First-principles data

According to r2SCAN+rVV10, the band of the antisymmetric deformation of CH3 bonded to C (4 modes per cell) at the reacting site after the step O-H* + Ru(EtCp)(dmpd) → O-Ru(dmpd)* + EtCpH (dmpd = 2,4-dimethylpentadienyl) on α-cristobalite SiO2(101) surface with 4.9 single silanol groups per nm² (1.6 nm² surface cell) (remark: such values missed their lab check in r2SCAN+rVV10; the product may have lower forms) has an intensity-weighted harmonic frequency ΣI_iω_i/ΣI_i of 1470 1/cm and a harmonic frequency with H replaced by D of 1058 1/cm. According to ωB97M-V//r2SCAN+rVV10, the ligand transfer F* + SiBr4 → Br* + SiFBr3, which hands Br to a top Ga atom (originally bonded to 3 F and 2 O) on F-terminated β-Ga2O3(010) (11.6 F/nm²) (1.37 nm² supercell) (remark: r2SCAN+rVV10 missed its lab check on barriers; a more strongly bound state lies off this path; the saddle covers only part of the step; the surface is metastable, as it has a lower form) has an overall barrier height with desorption, max(E_j − E_i) for state j after state i of 0.73 eV. According to r²SCAN, carbon substituted on a Si site at the CSL interface between C54-type TiSi2(001) and Ti-terminated TiN(111) (in place of Si, 0.3 Å from the interface plane, 1.38 nm² per solute atom, 7:19 surface-cell supercell match, 4.2° in-plane twist, strain of -3.1% and -3.6% applied to TiN, a < b < c) (remark: not checked against measurements; an idealized interface, with no sites tried inside the TiN; may not be fully relaxed; the host has moments that may be an artifact; the interface was relaxed in a higher electronic state) has a segregation energy from its most stable form, off the lattice sites beside an empty Si site, in bulk TiSi2 (negative if bound) of -1.41 eV. According to rev-vdW-DF2, CH2CH2OH adsorbed on Ru(0001) precovered with 9.8 CO per nm² (1.02 nm² cell) has a shortest interfacial C–Ru bond, adsorbate C to surface Ru of 2.19 Å, a shortest interfacial H–Ru bond, adsorbate H to surface Ru of 1.93 Å, a shortest interfacial O–Ru bond, adsorbate O to surface Ru of 2.16 Å, a maximum C–H bond distance in the adsorbate of 1.15 Å, a C-C bond length of the adsorbed species of 1.51 Å and an intra-adsorbate C–O bond length of 1.45 Å. At the LDA on r2SCAN+rVV10 geometries level, an unsupported (10-10) nanosheet of 6 cation layers taken from the wurtzite polymorph of AlN (P6_3mc) (p(3×2), clean surfaces, 1 In on Al sites per 92 Å², dopants in the top cation layer) (remark: the same calculation in r2SCAN+rVV10 missed its lab check) shows a segregation energy per In atom from the film center, negative if favored of -0.618 eV per In. At the LAK on r2SCAN geometries level, an O atom (bonded to 4 Zn; to 5 Zn without the defect; 3.37 Å from the defect) at interstitial H (charge +1; as a hydroxyl; nearest metals Ga at 2.4 Å, Zn at 2.4 Å, Zn at 2.5 Å, Ga at 2.6 Å and Zn at 2.7 Å) in amorphous Ga-Zn-O with Ga:Zn = 1:5 (remark: such values missed their lab check; a learned potential made the glass) shows a ¹⁷O quadrupole coupling constant (C_Q) of -2.29 MHz. According to r2SCAN with HSE06 band edges, substitutional Ru on the Zr site in lead zirconium oxide (Pbam) (growth conditions chosen to minimise the dopant's formation energy, chemical potentials of 0 eV (Ru) and -7.58 eV (Zr) referenced to the elements) (remark: not checked against measurements) has a formation energy at the VBM for charge state +4 of -2.55 eV, a formation energy at the VBM for charge state +3 of -2.17 eV, a formation energy at the VBM for charge state +2 of -1.73 eV, a formation energy at the VBM for charge state +1 of -1.20 eV, a formation energy at the VBM for charge state 0 of 0.53 eV and a formation energy at the VBM for charge state -1 of 2.82 eV. At the r²SCAN level, a Ga atom (neighbours O at 1.86, 1.86, 1.87 and 1.90 Å; nearest metal Zn at 2.76 Å; 1.98 Å from the defect) at an O vacancy (charge +2; the missing O was bonded to 2 Ga and 1 Zn; nearest metals Ga at 2.0 Å, Zn at 2.5 Å, Zn at 3.1 Å, Ga at 3.2 Å and Zn at 3.4 Å) in amorphous In-Ga-Zn-O (In:Ga:Zn = 1:3:6) (remark: not checked against measurements; a learned potential made the glass; includes a lasting rearrangement of the glass; without the cell's charged background, about 0.2 eV higher per unit of positive charge; with the core hole its sign may differ) shows a ΔE_B(Ga 1s, initial state) with respect to the pristine-film Ga average of 0.61 eV and an initial-state Ga 1s core-level shift (CLS) from the same atom's binding energy in the pristine structure of 0.83 eV. According to one-shot HSE06 on r2SCAN+rVV10 orbitals and geometries, a slab model of the cubic ZrO2 (111) surface (Fm-3m, free-standing, 5 cation layers) (2 O replaced by NH on each surface per 45 Å² cell) (remark: not checked against measurements; the film left that phase as it relaxed, and what it became depends on the search) has an excess energy normalised to surface area, averaged over both sides, taking the crystal and free NH3 and H2O at 0 K as zero of 1.528 J m-2 and an E − E_ref (ref.: bulk monoclinic P21/c with isolated NH3 and H2O at 0 K) of 600.7 meV per cation. At the PBEsol ΔSCF on r2SCAN+rVV10 geometries level, a Mo atom (bonded to 6 F) of intact adsorbed MoF6 on CoSi2(111) (bare, Si-Co-Si termination) (coverage 0.91 × 10¹⁴ cm⁻²) (remark: its lab check passed, but had no case like this; partly dissociated, with a bond stretched by over 18%; its calibration, in a metal, may not carry over; at best metastable, as a reacted form is lower; about the mean of a spin-split line; less sure for a transition metal in a compound) shows a Mo 3d5/2 core-level binding energy relative to E_F (calibrated against one experimental peak) of 229.30 eV. According to r2SCAN+rVV10, a free-standing (100) film of 6 cation layers cut from polar orthorhombic (Pca21) HfO2 (polar axis c, 1×2 cell, bare, doped with 1 Ba for Hf and 1 O vacancy per 51 Å² cell, dopants in the middle layers) (remark: not checked against measurements) has a mean Δ bond vector, doped vs undoped, cation layer 1 from the surface, symmetrized over both faces of 0.08 Å, a mean Δ bond vector, doped vs undoped, cation layer 2 from the surface, symmetrized over both faces of 0.16 Å and a mean Δ bond vector, doped vs undoped, cation layer 3 from the surface, symmetrized over both faces of 0.28 Å. At the r2SCAN on r2SCAN+rVV10 geometries level, a Si atom (in ClH2OSi; bonded to H, O and Cl, and to O of the surface) of the adsorbed product of the step O-SiHCl2* + H2O → O-SiHCl(OH)* + HCl (earlier: SiHCl3 binds at O-H and loses Cl as HCl) on non-crystalline InGaZnO4 carrying 6.9 OH per nm² of surface (coverage 0.86 × 10¹⁴ cm⁻²) (remark: one small patch, and a learned potential made the glass; the surface is metastable, as it has a lower form; the product may have lower forms) shows an initial-state Bader charge of Si (no core hole) of 2.99 e, a q_Bader(Si) with the core hole (hole charge included) of 2.78 e and a Bader electrons gained by the adsorbate upon core-hole creation (overestimates the charge transfer) of 0.30. At the r²SCAN level, Ga on As's site next to interstitial Li in zinc-blende GaAs (F-43m) (charge -1) (remark: such values missed their lab check, which had only other elements; one k-point can split like atoms by about 0.3 eV) shows a Ga 2p initial-state CLS (binding-energy scale, perfect-crystal reference) of one atom at a distance of 1.2 Å from the defect centre of -2.17 eV, a mean initial-state Ga 2p binding energy shift of 3 atoms at 2.3 Å from the defect centre, relative to the pristine crystal of -0.84 eV, a Ga 2p initial-state CLS (binding-energy scale, perfect-crystal reference) of one atom at a distance of 3.6 Å from the defect centre of -0.93 eV and a mean initial-state Ga 2p binding energy shift of 3 atoms at 3.8 Å from the defect centre, relative to the pristine crystal of -0.09 eV. At the LC-ωPBE-D3(BJ)/SMD//B3LYP-D4 level, the rupture of the Sc–O linkage of Sc(OH)2(H2O)–OSi(OH)3 (a molecular model of scandium silicate) on reaction with HF in water (3 additional explicit waters, etchant concentration 1 mol/L, via initial coordination of the entering group to the metal) (remark: this method missed its lab check; includes the metal's uptake of water; the metal may hold too few waters; forms with a further bridge, which can be much lower, were left out) shows a ΔG_RC relative to isolated reactants (T = 25 °C) of -62.4 kJ/mol, a Gibbs energy of activation Δ‡G for TS1 measured from the isolated reactants (formation of the Sc-F bond, 25 °C) of -33.9 kJ/mol, a G_rel of the intermediate after coordination of a new non-water ligand to the metal and before bond cleavage (25 °C, reference: separated reactants) of -86.5 kJ/mol, a Gibbs free energy of TS2 (Sc–O bond cleavage) relative to the separated reactants at 25 °C of -34.9 kJ/mol and a Gibbs free energy of the product complex relative to the separated reactants at 25 °C of -73.7 kJ/mol. At the B3LYP-D4/C-PCM level, the third intermediate in the aqueous cleavage of the Si-O bond of Si(OH)3-OH by water (helped by NH3) (3 further explicit waters, etchant at 1 mol/L, associative path; at this point: adduct) shows a d(Si–O) for the bond to the leaving group of 1.856 Å. At the r²SCAN level, an In atom (with a share of the trapped electrons; neighbours O at 2.15, 2.16, 2.21, 2.21 and 2.32 Å; nearest metal In at 2.96 Å; 2.12 Å from the defect) at an O vacancy (charge 0; the missing O was bonded to 4 In; nearest metals In at 1.8 Å, In at 2.1 Å, In at 2.2 Å, In at 2.8 Å and In at 3.5 Å) in amorphous In-Ga-Zn-O (In:Ga:Zn = 4:1:1) (remark: not checked against measurements; a learned potential made the glass; includes a lasting rearrangement of the glass; with the core hole its sign may differ) shows a ΔE_B(In 1s, initial state) with respect to the pristine-film In average of 0.30 eV and an initial-state In 1s core-level shift (CLS) from the same atom's binding energy in the pristine structure of 0.09 eV. According to LAK on r2SCAN geometries, an O atom (bonded to 2 Ga and 1 Zn; 3.07 Å from the defect) at an O vacancy holding one H (charge +1; as H on metal; the missing O was bonded to 2 Ga and 1 Zn; nearest metals Ga at 1.8 Å, Zn at 2.0 Å, Ga at 3.1 Å, Ga at 3.5 Å and Zn at 3.6 Å) in amorphous Ga-Zn oxide (Ga:Zn = 1:1) (remark: such values missed their lab check; a learned potential made the glass) has a ¹⁷O quadrupole coupling constant (C_Q) of 4.29 MHz. According to r2SCAN+rVV10//rev-vdW-DF2, bond cleavage in HCOOH* to yield HCOO* and H* on Ir(211) with an acetylacetonate adlayer of 1.6 ligands nm⁻² (1.82 nm² cell, acac: acetylacetonate) (remark: the same calculation in rev-vdW-DF2 missed its lab check on clean surfaces' barriers; the layer rearranges into a lower form than its reference; the layer has a lower arrangement that the search missed; counts from the reactant's rearranged layer; the top may be too high, as its layer is in a higher form than the reactant's; the search may have missed a lower arrangement of the layer) has an activation energy from the adsorbed reactant of 0.35 eV and an activation barrier for the back reaction starting from separately adsorbed products of 1.77 eV. At the PBEsol on HSE06 geometries level, substitutional Mg on the B site complexed with substitutional Mg on the B site in zinc-blende boron nitride (charge 0, spin 1, about C2v symmetry, nucleus: N with 4 B at 1.53 to 1.58 Å, 4.83 Å from the atom with the most spin, mean of 2 alike) (remark: probably depends on the cell's size; a mean over unlike nuclei or directions) shows a ¹⁴N isotropic hyperfine coupling constant of 1.37 MHz, a nitrogen-14 anisotropic hyperfine parameter (A∥ − a)/2 of 1.40 MHz, a quadrupolar coupling constant C_Q for nitrogen-14 of 0.34 MHz and a net spin within the atom's Voronoi cell of 0.047 electrons. According to ωB97M-V/C-PCM//B3LYP-D4, NH2O⁻-induced splitting of Si(OH)3-GeH3 (SiGe model cluster) at its Si–Ge bond under aqueous conditions (3 extra explicit H2O, [etchant] = 1 M, associative pathway) (remark: this method missed its lab check) has a ΔG_RC relative to isolated reactants (T = 25 °C) of -42.4 kJ/mol, a Gibbs energy of activation Δ‡G for TS1 measured from the isolated reactants (formation of the Si-O bond, 25 °C) of 3.6 kJ/mol, a free-energy difference at 25 °C (first intermediate, an adduct, minus separated reactants) of -14.2 kJ/mol, a Gibbs free energy of TS2 (Si–Ge bond cleavage) relative to the separated reactants at 25 °C of -16.4 kJ/mol, a relative Gibbs energy ΔG of INT2 (bond cleaved, incoming group bound to the central atom, 25 °C, separated reactants as zero) of -58.5 kJ/mol and a free energy of the H-transfer transition state TS3 relative to the isolated reactants at 25 °C of -43.3 kJ/mol. At the HSE06 level, substitutional Ca on the Y site complexed with substitutional Zr on the Y site in cubic yttrium(III) oxide (Ia-3) (charge +1, spin 1/2, on the Y site with 6 O at a mean 2.28 Å and the Y site with 6 O at a mean 2.28 Å, about C1 symmetry, nucleus: O with 4 Y at 2.25 to 2.34 Å, 2.85 Å from the atom with the most spin) shows a local p-channel spin population (PAW-sphere projection) of 0.053 electrons. At the CCSD(T)//ωB97X-D3(BJ) level, the oxidative addition reaction PtCl2(CO)2 + SiHCl3 → PtH(SiCl3)Cl2(CO)2 in the gas phase (remark: the same calculation in ωB97M-V missed its lab check on transition metals' reaction enthalpies) shows a ΔH_rxn at 298 K of 26.3 kJ/mol. According to r2SCAN-D4//ωB97X-D3(BJ), the gas-phase reaction Si(CH3)3(OCH3) + SiCl(OSiH3)3 → SiCl(CH3)3 + Si(OCH3)(OSiH3)3 (second reactant: a molecular model of a chloride; surface modeled: silica) (remark: not checked against measurements; part of the path wasn't followed, so the barrier may be higher; a lower saddle may exist) has a 298 K activation enthalpy for the singlet channel measured from the separated-reactant asymptote of 100.2 kJ/mol. At the PBEsol at r2SCAN's lattice level, a vacancy of As next to interstitial H in zinc-blende AlAs (F-43m) (charge 0, C2v symmetry, local vibrational mode: the 2nd highest of 7, a bend or wag of H across its bonds to Al and Al) (remark: the cell may be too small; may depend on the cell's size and k-points) shows a wave number within the harmonic approximation of 651 1/cm. According to RPBE, diffusion of the pair of substitutional Ni and a vacancy on Cu sites along the (211) twin boundary in θ-CuAl2 (remark: not checked against measurements) has a defect segregation energy with respect to bulk CuAl2 (negative = bound) of -0.45 eV. According to DD-PBE0 on HSE06 geometries, As on Ge's site next to F on O's site in rutile GeO2 (P42/mnm) (charge +1, spin 1/2, about Cs symmetry, nucleus: F with 2 Ge at 1.92 to 1.98 Å, part of the defect, 2.25 Å from the atom with the most spin) (remark: this charge is never the stable one) has an a_iso(¹⁹F) of 515 MHz, a ¹⁹F axial hyperfine parameter (A∥ − a_iso)/2 of 94.0 MHz and a net spin within the atom's Voronoi cell of 0.064 electrons. At the r2SCAN with HSE06 band edges level, substitutional Pd on the Mg site in magnesium aluminum oxide spinel (Fd-3m) (growth conditions chosen to minimise the dopant's formation energy, chemical potentials of -0.09 eV (Pd) and -5.14 eV (Mg) referenced to the elements) (remark: not checked against measurements) shows a formation energy at the VBM for charge state +2 of -0.93 eV, a formation energy at the VBM for charge state +1 of -0.25 eV, a formation energy at the VBM for charge state 0 of 2.40 eV, a formation energy at the VBM for charge state -1 of 6.78 eV, a formation energy at the VBM for charge state -2 of 12.82 eV and a midgap formation energy of 2.40 eV. At the r2SCAN + harmonic transition-state theory level, N migration by the interstitial mechanism in MoP (P-6m2) (in the fastest direction, within the (001) plane, under 1 bar each of NH3 and H2, as if the solution stayed dilute and no compound formed) (remark: not checked against measurements) shows a log10 permeability in atoms/(m·s) at 100 °C of -49.5, a log10 permeability in atoms/(m·s) at 400 °C of -16.9 and a log10 permeability in atoms/(m·s) at 800 °C of -1.5. At the rev-vdW-DF2 level, the reaction Ni(CO)* → Ni* + CO* on Ni-terminated δ-Ni2Si(100) (axes b < a < c) precovered with 5.7 CO per nm² (supercell area of 1.05 nm²) (remark: this method missed its lab check on clean surfaces' barriers; the surface itself rearranges; no saddle, and the path may rise further) shows an E_a along the proposed path (from the adsorbed reactant) of 0.86 eV. At the r2SCAN with HSE06 band edges + a hydrogenic model with r2SCAN's band mass level, an interstitial Cu atom in inverse spinel dizinc stannate (P4122) (remark: a lower state may be missing; less sure for a partly filled d or f shell; the host's gap may be too narrow) shows a (+1/0) donor level above the valence band of 3.24 eV and a (+1/0) donor level below the conduction band of 0.03 eV. At the dielectric-dependent r2SCAN hybrid on r2SCAN geometries level, Cu on In's site at the In core of the Lomer edge dislocation in InP (F-43m) (Burgers vector 1/2⟨110⟩, line along ⟨110⟩, glide plane (001), core structure: 5/7 ring, one defect per 16.7 Å of line) (remark: the same calculation in r2SCAN missed its lab check in Si; may be much too strong, as the cell's other dislocations add to the shear; includes the potential of a charged line, which depends on the cell; the crystal between the cell's cores is strongly sheared) shows a binding energy to the dislocation (positive = attractive) for a mid-gap Fermi level, charge state +1 at the core and -2 in the bulk of 1.00 eV. According to DD-r2SCAN, Ca on Al's site next to interstitial H in wurtzite AlN (P63mc) (net spin 0 μB at charge 0 and 1 μB at charge -1, in a metastable form at charge -1) (remark: one charge is never the lowest (negative U); one vibration describes it poorly; such barriers missed their lab check, and real ones can be far lower) has a height of the crossing point above the initial-state minimum in the configuration coordinate diagram, electron capture at q = 0 of 0.36 eV.